PBE+U gives tetragonal CsNa2CoF5 (#127) a ΔH_f of -2.6 eV per atom.
GGA-PBEsol predicts that cubic perovskite FeBiO3 has a ΔH_f of -1.2 eV per atom.
SevenNet-0 (machine-learned potential) gives tetragonal GeZr2TiO8 (#82) a ΔH_f of -2.9 eV per atom.
r²SCAN gives orthorhombic AgKTa2S6 (#65) a ΔH_f of -0.9 eV per atom.
DFT-LDA predicts that monoclinic SrHfH6 (#12) has a ΔH_f of -0.5 eV per atom.
rVV10 gives orthorhombic GaB2Sb2P (#38) a ΔH_f of 0.6 eV per atom.
rSCAN predicts that trigonal MgCd2ZnTe4 (#156) (remark: doubtful: it includes the strain energy of another functional's geometry) has a ΔH_f of -0.7 eV per atom.
PBE+U predicts that tetragonal Cr2SeO6 (#136) has a ΔH_f of -1.7 eV per atom.
r²SCAN gives tetragonal Re2SeMoO12 (#99) (remark: doubtful: it includes the strain energy of another functional's geometry) a ΔH_f of -1.4 eV per atom.
GGA-PBE predicts that trigonal ScCu2AlO4 (#164) has a ΔH_f of -2.2 eV per atom.
GGA-PBE predicts that rhombohedral ZrTaCN (#160) has a ΔH_f of -1.1 eV per atom.
MACE-MPA-0 (machine-learned potential) gives tetragonal ordered Hf0.5Zr0.5C (#123) a ΔH_f of -0.9 eV per atom.